First-principles data

formula & case & functional & remark & result \\
\hline
polar Pca2₁ ZrO2 containing La on 12.5% of cation sites together with compensating O-site vacancies on 3.12% of O sites & epitaxial constraint: polar phase (001), biaxial strain +2%, orientation of lowest energy for this phase, 1 SQS, Zr28La4O62 & HSE06 on r2SCAN+rVV10 geometries & not checked against measurements; the best-oriented polar phase is strongly distorted & calculated electronic band gap (counting any defect levels) 5.3 eV \\
polar orthorhombic (Pca21) HfO2 with La on 6.25% of the cation sites and Ta on 6.25% of the cation sites & (001) film at -2% biaxial strain, one quasi-random Hf28La2Ta2O64 cell, lowest unconstrained path found for polarization reversal in 32 formula units & HSE06 on r2SCAN+rVV10 geometries & - & calculated electronic band gap (at the transition state) 5.3 eV \\